| formula | symmetry | case | method | remark | result |
|---|---|---|---|---|---|
| cubic ordered Ga0.75Al0.25P | P-43m, #215 | Pb-on-Al substitution, an ordered alloy | DD-RSH-CAM | this method missed its lab check | highest stable charge q 1 e |
| cubic Al2Pt | Fm-3m, #225 | fluorite-type structure, under a constant hydrostatic tension of 2 GPa, in shear on (001) along [110], other stresses relaxed, stress and strain counted from the hydrostatic state | r2SCAN meta-GGA | past the first instability in r2SCAN | Al–Al distance for the most elongated Al–Al neighbor pair under 14% shear strain 3.172 Å; Al–Al distance for the most elongated Al–Al neighbor pair under 17.5% shear strain 3.239 Å; Al–Al distance for the most elongated Al–Al neighbor pair under 21% shear strain 3.307 Å; Al–Al distance for the most elongated Al–Al neighbor pair under 24.5% shear strain 3.367 Å; Al–Al distance for the most elongated Al–Al neighbor pair under 28% shear strain 3.431 Å; Al–Al distance for the most elongated Al–Al neighbor pair under 31.5% shear strain 3.484 Å |
| Cu(dmap) adsorbed on Al/Cu-terminated η2-CuAl(001) (axes b < c < a) | - | dmap: 1-dimethylamino-2-propoxide | rev-vdW-DF2 | - | Cu–N bond distance in the adsorbate 2.13 Å; longest C-N bond length in the adsorbate 1.48 Å |
| clean monoclinic HfO2(-111) surface | - | C atom (bonded to O and Co, and to O of the surface) of intact adsorbed dicobalt hexacarbonyl tert-butylacetylene, coverage 0.76 per nm² | r2SCAN ΔSCF on r2SCAN+rVV10 geometries | not checked against measurements; at best metastable, as a reacted form is lower | initial-state part of the C 1s shift (relative to C bonded to O and Co in gaseous CCTBA, a mean over 6 such atoms) 0.35 eV |
| amorphous TaC with one Ta atom replaced by P | - | mean over sites | r2SCAN meta-GGA | not checked against measurements; a learned potential made the glass | formation energy of the substitutional atom, bulk P and Ta references 3.11 eV |
| α-cristobalite SiO2(101), single-silanol coverage 4.9 OH/nm² | - | one impact of a neutral 25 eV Ar atom, incident along the normal, on a line that passes 0.60 Å from H 0.1 Å above the top and 1.31 Å from O 0.3 Å below the top, slab at 0 K, depths below the host's highest atom, negative above it | r2SCAN molecular dynamics | the total energy wasn't well conserved; one trajectory, not a mean | instantaneous projectile kinetic energy (t = 1.2 fs) 25.02 eV; instantaneous projectile kinetic energy (t = 7.1 fs) 24.94 eV; instantaneous projectile kinetic energy (t = 13 fs) 24.02 eV; instantaneous projectile kinetic energy (t = 19 fs) 19.97 eV; instantaneous projectile kinetic energy (t = 22 fs) 17.27 eV; instantaneous projectile kinetic energy (t = 26 fs) 14.76 eV |
| monoclinic ZrO2 | - | N–Al complex (N_O–Al_Zr), charge +3, spin 1/2, on the O site with 3 Zr at a mean 2.09 Å, about C1 symmetry, nucleus: O with 1 N at 1.30 Å and 2 Zr at 2.18 to 2.40 Å, 1.3 Å from the atom with the most spin | DD-PBE0 on HSE06 geometries | - | isotropic ¹⁷O hyperfine constant A_iso -22.3 MHz; anisotropic ¹⁷O hyperfine coupling constant b (A∥ = a + 2b) -42.2 MHz; nuclear quadrupole coupling constant of ¹⁷O -11.5 MHz; integrated spin magnetization in the atom's Voronoi volume 0.238 electrons |
| initially bare Al(110), then modified (added F: 8.9 per nm²) | - | recoil ejection of AlF from the surface, kick along the outward normal to the group AlF as a whole, which has 4 Al-F and 1 Al-Al bonds to the surface and whose Al lies 1.43 Å below the highest atom, 0.90 nm² cell at 0 K, one trajectory after a recoil of 11.63 eV | r2SCAN molecular dynamics | - | backward pull on the AlF unit 7.77 fs into the trajectory 4.84 eV/Å; backward pull on the AlF unit 15.92 fs into the trajectory 5.27 eV/Å; backward pull on the AlF unit 26.68 fs into the trajectory 2.96 eV/Å; backward pull on the AlF unit 37.68 fs into the trajectory 2.34 eV/Å; backward pull on the AlF unit 50.56 fs into the trajectory 2.04 eV/Å; backward pull on the AlF unit 65.28 fs into the trajectory 1.66 eV/Å |
| rutile SnO2 | P4_2/mnm, #136 | Ni-on-Sn substitution, charge -2, spin 1, about D2h symmetry, nucleus: Ni with 6 O at 2.08 to 2.09 Å, part of the defect and with the most spin | PBEsol on HSE06 geometries | not checked against measurements; not a gapped ground state in this method | eQV_zz/h for ⁶¹Ni 8.61 MHz |
| amorphous In-Zn-O with In:Zn = 2:1 | - | O atom (of a hydroxyl; neighbours Zn at 2.02 Å (which has 4 O), Zn at 2.13 Å (5 O), In at 2.24 Å (6 O); H at 0.982 Å; 0.98 Å from the defect) at interstitial H (charge +1; as a hydroxyl; nearest metals Zn at 2.3 Å, In at 2.6 Å, In at 2.6 Å, Zn at 2.6 Å and In at 2.9 Å), 1 eV broadening, energy scale calibrated to ZnO's measured peak | LAK with a full core hole on r2SCAN geometries | not checked against measurements; a learned potential made the glass | O K-edge absorption cross section at the 1st of 2 peaks 1.50 Mb; O K-edge absorption cross section at the 2nd of 2 peaks 0.87 Mb |
| 3L GaSe (AbbA/BccB/CbbC) | - | sites lettered from the bottom, anions in capitals | rev-vdW-DF2 | not checked against measurements; sensitive to the choice of valence shells | interlayer binding energy per interface 15.55 meV/Å^2 |
| the reaction H2O* → OH* + H* on Ir(111) precovered with 1.9 (EtCp) per nm² | - | 1.61 nm² cell | harmonic transition-state theory on r2SCAN+rVV10//rev-vdW-DF2 | the same calculation in rev-vdW-DF2 missed its lab check on clean surfaces' barriers | 200 °C forward rate constant, log10(k/s⁻¹) 5.5; 300 °C forward rate constant, log10(k/s⁻¹) 6.4; 400 °C forward rate constant, log10(k/s⁻¹) 7.1; log10 of the reverse reaction rate per site in s⁻¹ at unit coverages and 300 °C 8.5; decadic logarithm of the reactive sticking coefficient at 300 °C in the absence of blocking by the layer -3.2 |
| α-Al2O3 | R-3c, #167 | Zn–La complex (Zn_Al–La_Al), charge 0, spin 1/2, about C1 symmetry, nucleus: Al with 6 O at 1.80 to 1.98 Å, 1.97 Å from the atom with the most spin | DD-PBE0 on HSE06 geometries | the sign means little, as η is near 1 | e²qQ/h of ²⁷Al 4.14 MHz |
| β-Si3N4(0001) functionalized with NH2 at 6.0/nm² and NH at 6.0/nm² | - | band of the bend of NH bonded to two Si (2 modes per cell) at the reacting site before the step Ru(chd)(CO)3 → Ru(chd)(CO)2* + CO (chd = 1,3-cyclohexadiene), 1.5 nm² cell | r2SCAN+rVV10 | such values missed their lab check in r2SCAN+rVV10 | min. harmonic freq. in the band 1210 cm-1; highest harmonic frequency in the band 1227 cm-1; harmonic frequency (E ⊥ surface) 1226 cm-1; ν̃_harm for in-plane polarised light 1215 cm-1 |
| Zn_2 on bare Ge(100)-p(2×2) with tilted (buckled) dimers | - | lowest form found, unreacted with the surface | DFT (PBEsol) | the same calculation in r2SCAN+rVV10 missed its lab check; may include a change of the surface itself | binding energy per atom relative to isolated adatoms (positive = bound) 0.18 eV; detachment energy of one atom to an isolated adatom 0.35 eV; energy per atom relative to the bulk metal 0.33 eV; energy released per atom on forming the adsorbed cluster from free gas-phase atoms (positive if exothermic) 1.25 eV |
| gaseous CoOI2 | - | name: diiodooxocobalt | G0W0@ωB97X-D3(BJ)//ωB97X-D3(BJ) | not checked against measurements; a ground state's spin is unsure | binding energy of occupied level 1, counted from the highest, with levels of like energy grouped 9.2 eV; binding energy of occupied level 2, counted from the highest, with levels of like energy grouped 9.7 eV; binding energy of occupied level 3, counted from the highest, with levels of like energy grouped 10.1 eV; binding energy of occupied level 4, counted from the highest, with levels of like energy grouped 10.1 eV; binding energy of occupied level 5, counted from the highest, with levels of like energy grouped 10.5 eV; binding energy of occupied level 6, counted from the highest, with levels of like energy grouped 10.6 eV |
| second transition state in the aqueous cleavage of the Si-N bond of Si(NH2)(OH)2-NHSiH3 (a cluster model of silicon nitride) by two HF | - | 3 further explicit waters, etchant at 1 mol/L, its parts already together, associative path; at this point: 2 H transfers | ωB97M-V/SMD//B3LYP-D4 | - | Wiberg bond order between the central Si and the leaving N 0.61; IAO-derived charge of the silicon center 1.87 e; net atomic charge of the leaving N from IAO population analysis -1.09 e |
| C2H2 adsorbed on Al-terminated NiAl(100) | - | - | rev-vdW-DF2 | - | vibrational zero-point energy change accompanying adsorption 0.05 eV; net adsorbate charge (Bader partitioning of the electron density) -2.41 e; adsorption-induced work function shift Δφ for a surface area of 1.0 nm² per adsorbate 0.02 eV; upper end of the adsorbate's harmonic vibrational spectrum 2970 cm-1 |
| reaction Ni(CH2CCH2)(Cp)* → Ni(Cp)* + CH2CCH2* on Ni-terminated δ-Ni2Si(100) (axes b < a < c) | - | - | harmonic transition-state theory on RPBE//rev-vdW-DF2 | an adsorbate's ring lies on the surface, and has nearly left its metal | 200 °C forward rate constant, log10(k/s⁻¹) 9.3; 300 °C forward rate constant, log10(k/s⁻¹) 9.9; 400 °C forward rate constant, log10(k/s⁻¹) 10.3 |
| CH3CHOH adsorbate on Ru(0001) with an existing adlayer of 1.9 C5H4Me per nm² | - | 1.59 nm² cell | rev-vdW-DF2 | - | net adsorbate charge (Bader partitioning of the electron density) -0.31 e; adsorbate-induced work function change -0.15 eV; upper end of the adsorbate's harmonic vibrational spectrum 3420 cm-1 |
| gas-phase dissociative ionization e⁻ + AlH2(NMe2) → AlH2 + NMe2⁺ (rearranged) + 2 e⁻ | - | - | B2GP-PLYP-D3(BJ)//ωB97X-D3(BJ) | not checked against measurements | reaction threshold energy from thermochemistry at 0 K 9.81 eV |
| GaN | - | P–Mn complex (P_N–Mn_Ga), charge 0, spin 2, about C3v symmetry, nucleus: Mn with 3 N at 1.99 Å and 1 P at 2.24 Å, part of the defect and with the most spin | PBEsol on HSE06 geometries | - | integrated spin magnetization in the atom's Voronoi volume 3.544 electrons |
| p(2×2)-reconstructed Si(100) (initially bare, buckled dimers) after an uptake of 13.5 F atoms nm⁻² | - | one impact of a neutral 25 eV Cl atom, incident along the normal, aimed at a point 0.1 Å from the highest Si atom, on a line that passes 1.30 Å from F 0.8 Å above the top and 1.50 Å from F 0.6 Å above the top, slab at 0 K, depths below the host's highest atom, negative above it | r2SCAN molecular dynamics | one trajectory, not a mean | potential energy gain after 0.8 fs -0.18 eV; potential energy gain after 6.1 fs -0.14 eV; potential energy gain after 11.5 fs 0.69 eV; potential energy gain after 17 fs 4.67 eV; potential energy gain after 23.2 fs 13.07 eV; potential energy gain after 27.9 fs 7.96 eV |
| amorphous In-Ga-Zn oxide (In:Ga:Zn = 1:4:1) | - | O atom (bonded to 2 In and 1 Ga at 1.82 to 2.12 Å), defect-free, quenched sample 8 | r2SCAN meta-GGA | such values missed their lab check; a learned potential made the glass | ¹⁷O quadrupolar coupling constant C_Q 5.10 MHz; quadrupolar asymmetry parameter η_Q 0.55 |
| ZnSe | - | Zn-site vacancy, net spin 0 μB at charge 0 and 1 μB at charge -1, in a metastable form at charge -1 | HSE06 hybrid DFT | one vibration describes it poorly; such barriers missed their lab check, and real ones can be far lower | classical activation energy for electron capture at charge 0, from the CC diagram 0.00 eV |
| isolated Ni atom dissolved interstitially in an amorphous Si-rich SiN:H dielectric (H atomic fraction 13%) | - | charge -1, Fermi level at mid-gap, mean over cells' lowest sites | r2SCAN meta-GGA | not checked against measurements; the glass is a bond-switching model; charge or spin leaves the guest in some cells | E_sol (ref. bulk Ni) 1.38 eV; formation energy with μ_Ni set to the energy of an isolated Ni atom -3.21 eV |
| amorphous indium gallium zinc oxide with an atomic ratio of In:Ga:Zn = 2:3:1 | - | O atom (bonded to 3 Ga; 2.28 Å from the defect) at an O vacancy holding two H (charge +2; as one H on metal and a hydroxyl; the missing O was bonded to 2 In and 2 Ga; nearest metals Ga at 1.9 Å, Ga at 2.4 Å, In at 2.5 Å, In at 3.0 Å and In at 3.4 Å) | HSE06 on r2SCAN geometries | such values missed their lab check; a learned potential made the glass | ¹⁷O quadrupolar coupling constant C_Q 4.05 MHz |
| MgO | - | Ti-on-Mg substitution, charge +1, spin 1/2, about D4h symmetry, nucleus: Mg with 6 O at 2.08 to 2.13 Å, 3.0 Å from the atom with the most spin, mean of 4 alike | HSE06 hybrid DFT | the isotropic part lacks core polarization | isotropic HFCC of magnesium-25 -0.53 MHz; axial component b of the ²⁵Mg hyperfine tensor (A_∥ = A_iso + 2b) -0.16 MHz |
| amorphous In-Ga-Zn oxide (In:Ga:Zn = 10:1:1) | - | O atom (bonded to 4 In; 3.51 Å from the defect) at an O vacancy with one H 2.3 Å away (charge -1; as H on metal; the missing O was bonded to 3 In; the metals nearest to the vacant site are In at 1.5 Å, In at 1.9 Å, In at 2.3 Å, In at 3.1 Å and In at 3.5 Å) | LAK on r2SCAN geometries | such values missed their lab check; a learned potential made the glass; it may ionize in a larger cell; metals trap two of the electrons, and in HSE06 such forms are almost never as stable as charge +1 | ¹⁷O quadrupolar coupling constant C_Q 3.04 MHz |
| the aqueous cleavage of the Si-Ge bond of Si(GeH3)(OH)2-GeH3 (a cluster model of SiGe) by HF2⁻ | - | 2 further explicit waters, etchant at 1 mol/L, associative path | ωB97M-V/C-PCM//B3LYP-D4 | this method missed its lab check; the change with temperature is unreliable; ωB97M-V's barriers for Ge and SiGe are far above those from measured etch rates | log10 of the pseudo-first-order Eyring rate constant per bond in s⁻¹ at 80 °C and 1 mol/L etchant 4.7 |
| reactant complex of the gas-phase abstraction Pt(CH3)3Cp + O → Pt(CH2)(CH3)2Cp + OH | - | triplet | PW6B95-D3(BJ)//ωB97X-D3(BJ) | not checked against measurements | enthalpy at 298 K with respect to the infinitely separated reactants -23.3 kJ/mol |
| 4H-SiC | P63mc | Ga on Si's site next to interstitial H, 4H polytype, charge -1, spin 1/2, on the quasi-cubic site of Si, about Cs symmetry, nucleus: Si with 4 C at 1.87 to 1.91 Å and 1 H at 1.95 Å, 1.95 Å from the atom with the most spin, mean of 2 alike | DD-PBE0 on HSE06 geometries | this charge is never the stable one | integrated spin magnetization in the atom's Voronoi volume 0.015 electrons |